DFT results

RuCl adsorbed on Ru/Si-terminated CsCl-type RuSi(110)
functional: rev-vdW-DF2
shortest bond from adsorbate Ru to surface Si: 2.27 Å
shortest bond from adsorbate Ru to surface Ru: 2.56 Å
Ru-Cl bond length within the adsorbate: 2.21 Å

FE PbTiO3 (tetragonal, P4mm, (001) orientation) contacted on both sides by TiN(001) electrodes shorted together, 17 cation planes thick, ending in PbO, rock-salt TiN strained to fit the film, abrupt single-domain model
functional: RPBE on r2SCAN+rVV10 geometries
remark: the same calculation in HSE06 missed its lab check; the electrode is strained by up to 8.1%; carriers spilled into the film in r2SCAN+rVV10, so barriers and fields reflect a pinned band edge, not the interface
electron barrier (interface that the polarization points away from): -0.11 eV
electron barrier (interface that the polarization points toward): -0.06 eV
hole barrier (interface that the polarization points away from): 1.89 eV
hole barrier (interface that the polarization points toward): 1.84 eV

Si, substitutional Hf, charge q = 0, with off-site relaxation of Hf, n_def = 1×10²⁰ cm⁻³
functional: r2SCAN + T-matrix and Boltzmann transport
remark: this method missed its lab check
mean phonon-defect scattering rate (1 THz): 4.7 ns⁻¹
mean phonon-defect scattering rate (1.5 THz): 22 ns⁻¹
mean phonon-defect scattering rate (2 THz): 160 ns⁻¹
mean phonon-defect scattering rate (3 THz): 140 ns⁻¹
mean phonon-defect scattering rate (4 THz): 190 ns⁻¹
mean phonon-defect scattering rate (6 THz): 150 ns⁻¹

silicon nitride wet-etch step in which water, aided by H3PO4, cleaves the Si-N bond of the model cluster Si(NHSiH3)2(OH)-NHSiH3 in aqueous solution, microsolvated by 3 extra waters, 1 mol/L etchant, associative route, not the most favorable path found
functional: r2SCAN-D4/SMD//B3LYP-D4
remark: this method missed its lab check; ωB97M-V's Si-N barriers are far below those from measured etch rates
Gibbs energy barrier at 25 °C (largest rise from the reactants or any minimum reached first): 62.5 kJ/mol

HfO2 (Pca21), interstitial Co, in the lowest form on its migration path
functional: r2SCAN meta-GGA
remark: not checked against measurements
relaxation volume (charge +3, Fermi level at the valence band top): 16.2 Å³
relaxation volume (charge +3, Fermi level at the conduction band bottom): 21.5 Å³

gaseous Rh(NH3), name: amminerhodium
functional: ωB97M-V without VV10//ωB97X-D3(BJ)
dipole moment: 2.73 D

amorphous Al2O3 surface with an OH density of 7.2 nm⁻², pentanenitrile adsorbed, cell footprint 1.11 nm²
functional: r2SCAN+rVV10
remark: not checked against measurements; one patch of a glass that a learned potential made; the slab has a lower form
molecular adsorption energy (negative if bound): -1.17 eV

sinoite (Si2N2O), vacancy-Al pair (V_N–Al_Si), q = +1, S = 1/2, approximately C1 symmetry
functional: r2SCAN on HSE06 geometries
remark: this charge is never the stable one; not fully relaxed
net spin on all the Al atoms: 0.01 electrons
net spin on all the N atoms: 0.25 electrons
net spin on all the O atoms: 0.09 electrons
net spin on all the Si atoms: 0.65 electrons

abstraction HfCl4(g) + H(g) → HfCl3(g) + HCl(g)
functional: ωB97M-V//ωB97X-D3(BJ)
remark: this method missed its lab check on transition metals' reaction enthalpies; strong spin-orbit coupling is left out
reaction enthalpy at 298 K: 66.4 kJ/mol
Gibbs energy of reaction at 100 °C and 1 bar: 47.3 kJ/mol
Gibbs energy of reaction at 200 °C and 1 bar: 42.6 kJ/mol
Gibbs energy of reaction at 300 °C and 1 bar: 38.1 kJ/mol
Gibbs energy of reaction at 400 °C and 1 bar: 34.0 kJ/mol

monoclinic ordered Sc0.125Al0.875N (Cm), Cr interstitial, chemically ordered alloy
functional: r2SCAN meta-GGA
distance from the Cr atom to its nearest neighbour, N (charge +4): 1.75 Å
distance from the Cr atom to its nearest neighbour, N (charge +3): 1.89 Å
distance from the Cr atom to its nearest neighbour, N (charge +2): 1.98 Å
distance from the Cr atom to its nearest neighbour, N (charge +1): 2.03 Å
distance from the Cr atom to its nearest neighbour, N (charge 0): 2.13 Å
distance from the Cr atom to its nearest neighbour, N (charge -1): 1.95 Å

gas-phase dissociative electron attachment e⁻ + SiMe3(O2CH) → SiMe3⁻ + O2CH
functional: CCSD(T)//ωB97X-D3(BJ)
remark: not checked against measurements
thermochemical threshold energy at 0 K: 4.60 eV

the gas-phase reaction cyclo[C(CH3)CH2CH2CHCHCH] → cyclo[C(CH3)CH2CHCHCHCH] + H
functional: a collision-limit estimate on PBE0-D3(BJ) with Lindemann falloff
remark: not checked against measurements
log10 of an upper bound on the rate constant in s⁻¹ (300 °C, in 100 Pa of N2): -10.1

a-GaZnO (Ga:Zn = 1:1), Zn atom (neighbours O at 1.93, 1.97 and 2.03 Å; nearest metal Ga at 2.77 Å; 1.91 Å from the defect) at an O vacancy (charge +1; the missing O was bonded to 2 Ga and 2 Zn; nearest metals Ga at 1.9 Å, Zn at 1.9 Å, Zn at 2.5 Å, Zn at 3.0 Å and Ga at 3.1 Å)
functional: LAK on r2SCAN geometries
remark: a learned potential made the glass; this form is never the stable one in HSE06
net s spin on the atom (in its PAW sphere): 0.028 electrons
net p spin on the atom (in its PAW sphere): 0.026 electrons
net d spin on the atom (in its PAW sphere): 0.008 electrons

1 ML H(fcc)/Ru(0001), N atom (bonded to 2 H and N) of intact adsorbed N2H4, adsorbed at a surface density of 0.99 × 10¹⁴ per cm²
functional: r2SCAN+rVV10
bond length N-H: 1.02 Å
bond length N-N: 1.44 Å
height above the adsorbate-free surface's top heavy atom: 3.3 Å

the gas-phase ion-pair formation e⁻ + CrOCl4 → CrOCl3⁺ + Cl⁻ + e⁻
functional: PBE0-D3(BJ)//ωB97X-D3(BJ)
remark: not checked against measurements; the double hybrid and the other functionals disagree
thermochemical threshold energy at 0 K: 7.28 eV

(La, Ta):HfO2, antipolar orthorhombic Pbca, La/(all cations) = 3.12%, Ta/(all cations) = 3.12%, no applied stress, one SQS realization with cell contents Hf30LaTaO64
functional: DFT-LDA
remark: not checked against measurements
shortest edge of the pseudocubic cell: 4.967 Å
middle edge of the pseudocubic cell: 5.017 Å
longest edge of the pseudocubic cell: 5.187 Å

SiO2(101) (α-cristobalite, single SiOH: 4.9 nm⁻²), C atom (in C8H21HfO4; bonded to 2 H, O and C; C-O 1.45 Å, C-C 1.51 Å) of reacted Hf(OEt)4 (turned into C8H21HfO4 (with H from the slab, on O)), adsorbed at a surface density of 0.61 × 10¹⁴ per cm²
functional: HSE06 ΔSCF on r2SCAN+rVV10 geometries
remark: not checked against measurements; other products may be lower
core-level C 1s binding-energy shift (relative to C bonded to 2 H, O and C in gaseous Hf(OEt)4): 0.23 eV

vacant Si site near the boundary between Si3N4 and a Si(001) substrate, 3.8 Å into Si from interface 2, 4-fold Si-coordinated site
functional: TASK
remark: one site in one model; one charge is only metastable; includes a wider rearrangement of the stack; not converged with the cell's size; the same calculation in HSE06 missed its lab check
transition level above valence band of Si (+1/0): -0.36 eV

bare Co(0001) surface, bis(ethylcyclopentadienyl)ruthenium adsorbed on a full inhibitor layer of butanal (bound by butanal → C4H7O* + ½ H2; 6.1 per nm²), less one molecule per cell,, 1.47 nm² slab cell, gas phase at 10 Pa
functional: transition-state theory on optB88-vdW//r2SCAN+rVV10
remark: not checked against measurements; the reference layer relaxed to a lower form; with estimated vibrations
log10 of the equilibrium fractional coverage by the intact molecule, ignoring reactions (250 °C): -8.3

stack of α-In2Se3-type In2S3 (fourfold side up), α-In2Se3-type In2S3 (fourfold side down) and α-In2Se3-type In2S3 (fourfold side up) (bottom to top) in AcBbA BcCaB CbAaC stacking, anion positions in capital letters, lowest atomic plane first
functional: rev-vdW-DF2
remark: not checked against measurements
mean electrostatic potential at layer 2's atoms minus layer 1's (from the bottom): 25.0 mV
mean electrostatic potential at layer 3's atoms minus layer 2's (from the bottom): 4.9 mV

a-InGaZnO4 (low density, 5.24 g/cc), O atom (bonded to 2 In and 1 Ga; 3.42 Å from the defect) at an O vacancy holding one H (charge -1; as H on metal; the missing O was bonded to 1 In and 2 Zn; nearest metals In at 1.7 Å, Zn at 1.8 Å, Zn at 1.9 Å, Zn at 2.5 Å and Zn at 3.2 Å)
functional: LAK on r2SCAN geometries
remark: such values missed their lab check; a learned potential made the glass; metals trap two of the electrons, and in HSE06 such forms are almost never as stable as charge +1
quadrupole coupling C_Q of ¹⁷O: 5.21 MHz

gaseous 3-hexyne, C atom (bonded to 2 C; one of 2 alike), free molecule
functional: RPBE ΔSCF on r2SCAN+rVV10 geometries
core-level C 1s binding energy (from the vacuum level, calibrated to one measured line): 289.70 eV
core-level C 1s binding-energy shift (relative to C bonded to 4 H in gaseous CH4): -1.14 eV

LuAgSi (P-62m), r2SCAN structure
functional: GGA-PBEsol
ballistic conductance per area (across the (0001) plane): 0.146 ×10¹⁵ S/m²
ballistic conductance per area (across the (10-10) plane): 0.0944 ×10¹⁵ S/m²
ballistic conductance per area (across the (11-20) plane): 0.0918 ×10¹⁵ S/m²
ballistic conductance per area (across the (10-11) plane): 0.137 ×10¹⁵ S/m²

gaseous TeH(OMe), name: hydrido(methoxo)tellurium
functional: ωB97X-D3(BJ)
Te-H distance (center to ligand): 1.661 Å
Te-O distance: 1.951 Å
H-Te-O angle: 95 degrees